Computed values

1. a-SiO2 (4.1 OH/nm²), reaction AlH3(NMe3) → AlH3* + NMe3 (AlH3(NMe3) = trihydrido(trimethylamine)aluminium) at a full inhibitor layer of (dimethylamino)trimethylsilane (bound by SiMe3(NMe2) + H* → SiC3H9* + C2H7N; 2.8 per nm²), 1.45 nm² surface unit cell, gas-phase pressure of 10 Pa: transition-state theory on r2SCAN+rVV10 (remark: not checked against measurements; from a constrained structure, not a true saddle; one patch of a glass that a learned potential made; the products lie above the transition state; the slab has a lower form; with estimated vibrations) Arrhenius activation energy of the reaction from the adsorbed state (250 °C) 0.56 eV, log10 of the prefactor of the reaction from the adsorbed state in s⁻¹ (250 °C) 12.7, log10 of the rate constant of the reaction from the adsorbed state in s⁻¹ (250 °C) 7.3, log10 of the reaction probability per collision (250 °C) -6.7
2. clean (110) facet of W, reaction WF6 → WF5* + F* at a full inhibitor layer of butanethiol (bound by BuSH → C4H9S* + ½ H2; 6.1 per nm²), 1.48 nm² surface unit cell, gas-phase pressure of 10 Pa: transition-state theory on r2SCAN+rVV10 (remark: not checked against measurements; from a constrained structure, not a true saddle; its electronic state is in doubt; the adsorbed precursor is ionized, so this holds only at about one per cell; the inhibitors move aside, over an unknown barrier; the top may be a constrained point on the way into the layer; with estimated vibrations) Arrhenius activation energy of the reaction from the adsorbed state (400 °C) 2.79 eV, log10 of the prefactor of the reaction from the adsorbed state in s⁻¹ (400 °C) 12.2, log10 of the rate constant of the reaction from the adsorbed state in s⁻¹ (400 °C) -8.7
3. amorphous HfO2 with 6.7 OH per nm², reaction O-H* + Hf(NO3)4 → O-Hf(NO3)3* + HNO3 at a full inhibitor layer of (dimethylamino)trimethylsilane (bound by SiMe3(NMe2) + H* → SiC3H9* + C2H7N; 2.5 per nm²), 1.19 nm² cell, gas at 10 Pa: transition-state theory on r2SCAN+rVV10 (remark: not checked against measurements; from a constrained structure, not a true saddle; one patch of a glass that a learned potential made; with estimated vibrations) Arrhenius activation energy of the reaction from the adsorbed state (250 °C) 0.89 eV, log10 of the prefactor of the reaction from the adsorbed state in s⁻¹ (250 °C) 10.1, log10 of the rate constant of the reaction from the adsorbed state in s⁻¹ (250 °C) 1.5, log10 of the reaction probability per collision (250 °C) -10.7
4. clean TiN(100), reaction [C4H9S]* + LaCp3 → C5H5* + [C4H9S]La(C5H5)2 (LaCp3 = tris(cyclopentadienyl)lanthanum) at a full inhibitor layer of butanethiol (bound by BuSH → C4H9S* + ½ H2; 5.6 per nm²), 1.78 nm² surface unit cell, gas-phase pressure of 10 Pa: transition-state theory on rev-vdW-DF2//r2SCAN+rVV10 (remark: not checked against measurements; an inhibitor lifts off the surface, over an unknown barrier; from a constrained structure, not a true saddle; the reference layer relaxed to a lower form; with estimated vibrations) Arrhenius activation energy of the reaction from the adsorbed state (250 °C) 4.80 eV, log10 of the rate constant of the reaction from the adsorbed state in s⁻¹ (250 °C) -33.6, log10 of the reaction probability per collision (250 °C) -46.2